Neutral Zr on the Ba site (Zr_{Ba}) (site 2 of 2) in Ba3ZrTi2O9 in P-3m1 (supercell size: 30 atoms, reference: pure elements) was studied in r2SCAN meta-GGA (remark: doubtful: the cell's symmetry or starting geometry may have kept it from a lower structure), where its formation energy equals 4.51 eV.
The neutral Te vacancy (V_{Te}) (site 2 of 2) in Cd3S2Te in Cm (supercell size: 36 atoms, reference: pure elements) was studied in vdW-DF-cx (remark: doubtful: it includes the strain energy of another functional's geometry), where its formation energy equals 2.16 eV.
The neutral Pt vacancy (V_{Pt}) (site 2 of 4) in NbPt9Zn2 in P4/mmm (supercell size: 24 atoms, reference: pure elements) was studied in r2SCAN meta-GGA, where its formation energy equals 1.26 eV.
Within HSE06 hybrid DFT, a neutral Sn-on-Zn antisite in RuZnSn4 in I4/mcm (24-atom cell, from the pure elements) (remark: doubtful: it includes the strain energy of another functional's geometry) is found to have a formation energy of 1.77 eV.
A neutral Sr vacancy (16-fold site) in Sr3Zn2Al7 in C2/m (36-atom cell, from the pure elements) was studied in SevenNet-l3i5 (machine-learned potential), where its formation energy equals 1.77 eV.
A neutral Ni self-interstitial (Ni_{i}) in Ni in R-3m (supercell size: 27 atoms, reference: pure elements) was studied in PET-OMat-S (machine-learned potential), where its formation energy equals 4.72 eV.
Within optB88-vdW, a neutral Cu interstitial in Ge3Sb2SeTe5 in Cm (33-atom cell, from the pure elements) (remark: doubtful: it includes the strain energy of another functional's geometry) is found to have a formation energy of 1.22 eV.
Within r2SCAN meta-GGA, the neutral Ir vacancy (V_{Ir}) in WMoRu4Ir2 in Amm2 (supercell size: 32 atoms, reference: pure elements) is found to have a formation energy of 3.67 eV.